DFT results

r²SCAN+rVV10 predicts that Mo1 Se8 Ta1 W2 (Pmm2) has an a-axis length of 3.348 Å, a cell length b of 13.01 Å, a cell length c of 5.803 Å, a density ρ of 8.386 g/cm^3 and a mean distance to the closest neighbouring atom of 2.544 Å. GGA-PBEsol gives Mo1 O12 W3 (P4) an a-axis length of 5.239 Å, a cell length c of 7.882 Å, a density ρ of 6.443 g/cm^3, a mean distance to the closest neighbouring atom of 1.827 Å, a shortest center-to-vertex distance in the W coordination polyhedron of 1.753 Å and a first-shell W bond distance (max.) of 1.904 Å. DFT-LDA gives Bi2 O6 Pb1 Zr1 (R3) (R3 ordered phase, 40% dissimilar pairs) an a-axis length of 6.027 Å, a cell length c of 14.23 Å, a density ρ of 9.042 g/cm^3 and a mean distance to the closest neighbouring atom of 2.171 Å. GGA-PBEsol gives TiTaRu2 (Fm-3m) an a-axis length of 6.189 Å, a density ρ of 12.07 g/cm^3 and a mean distance to the closest neighbouring atom of 2.680 Å. GGA-PBEsol gives N5 Ti3 Zr2 (R-3m) (P = 1.5 GPa) an a-axis length of 3.076 Å, a cell length c of 37.57 Å, a density ρ of 6.411 g/cm^3, a mean distance to the closest neighbouring atom of 2.152 Å, a shortest center-to-vertex distance in the Ti coordination polyhedron of 2.131 Å and a first-shell Ti bond distance (max.) of 2.132 Å. As measured, LaCl3 (P63/m) has a = 7.48, c = 4.36 Å (hexagonal) and a density of 3.79 g/cm³ (hexagonal). GGA-PBE predicts that hexagonal LaCl<sub>3</sub> has an a-axis length of 7.602 Å, a cell length c of 4.380 Å, a density ρ of 3.716 g/cm^3 and a mean distance to the closest neighbouring atom of 2.961 Å. GGA-PBEsol predicts that TaWGe2Si2 (C2/m) has an a-axis length of 8.770 Å, a cell length b of 3.283 Å, a cell length c of 6.560 Å, a density ρ of 10.74 g/cm^3, a mean distance to the closest neighbouring atom of 2.677 Å and a cell angle beta (conventional cell) of 112.0 degrees. r²SCAN predicts that In1 La1 N2 (P4/mmm) (P = 12 GPa) has an a-axis length of 3.489 Å, a cell length c of 4.876 Å, a density ρ of 7.880 g/cm^3, a mean distance to the closest neighbouring atom of 2.438 Å, a shortest center-to-vertex distance in the In coordination polyhedron of 2.438 Å and a first-shell In bond distance (max.) of 2.467 Å. r²SCAN predicts that HfZrGe2O8 (I-4) (-3% biaxial strain in the (001) plane) has an a-axis length of 4.717 Å, a cell length c of 10.83 Å, a density ρ of 7.484 g/cm^3, a mean distance to the closest neighbouring atom of 1.808 Å, a shortest center-to-vertex distance in the Ge coordination polyhedron of 1.753 Å and a first-shell Ge bond distance (max.) of 1.753 Å. GGA-PBE predicts that O4 Ti1 V1 (Pc) has an a-axis length of 5.493 Å, a cell length b of 4.609 Å, a cell length c of 5.456 Å, a density ρ of 4.319 g/cm^3, a mean distance to the closest neighbouring atom of 1.848 Å and a cell angle beta (conventional cell) of 115.0 degrees. GGA-PBE gives Pb1 Sn1 Zn2 (Pm) ((001) biaxial strain, ε = -1%) an a-axis length of 4.115 Å, a cell length b of 4.125 Å, a cell length c of 5.696 Å, a density ρ of 8.353 g/cm^3, a mean distance to the closest neighbouring atom of 2.793 Å and a shortest center-to-vertex distance in the Sn coordination polyhedron of 2.989 Å. GGA-PBEsol predicts that Bi1 Sb3 Se2 Te4 (Cm) ((001) biaxial strain, ε = -1.6%) has an a-axis length of 19.76 Å, a cell length b of 4.139 Å, a cell length c of 7.365 Å, a density ρ of 6.884 g/cm^3, a mean distance to the closest neighbouring atom of 2.950 Å and a shortest center-to-vertex distance in the Se coordination polyhedron of 2.806 Å. Experimentally, HfO2 (Fm-3m) has a = 5.11 Å (cubic) and a density of 10.43 g/cm³ (cubic). GGA-PBE gives cubic HfO2 (Fm-3m) an a-axis length of 5.072 Å, a density ρ of 10.71 g/cm^3, a mean distance to the closest neighbouring atom of 2.196 Å, a shortest center-to-vertex distance in the Hf coordination polyhedron of 2.196 Å and a first-shell Hf bond distance (max.) of 2.196 Å. GGA-PBEsol gives NbMoO5 (Amm2) (-2.25% biaxial strain in the (001) plane) an a-axis length of 3.710 Å, a cell length b of 3.747 Å, a cell length c of 13.15 Å, a density ρ of 4.885 g/cm^3, a mean distance to the closest neighbouring atom of 1.867 Å and a shortest center-to-vertex distance in the Nb coordination polyhedron of 1.799 Å. GGA-PBEsol predicts that Mo1 O6 W1 (Amm2) has an a-axis length of 7.392 Å, a cell length b of 5.487 Å, a cell length c of 5.517 Å, a density ρ of 5.577 g/cm^3, a mean distance to the closest neighbouring atom of 1.789 Å and a shortest center-to-vertex distance in the Mo coordination polyhedron of 1.736 Å. Measurements on MnRu2Si (Fm-3m) find a = 5.887 Å (L21, 298 K). GGA-PBEsol predicts that Heusler MnRu<sub>2</sub>Si has an a-axis length of 5.847 Å, a density ρ of 9.476 g/cm^3, a mean distance to the closest neighbouring atom of 2.532 Å, a shortest center-to-vertex distance in the Si coordination polyhedron of 2.532 Å and a first-shell Si bond distance (max.) of 2.532 Å.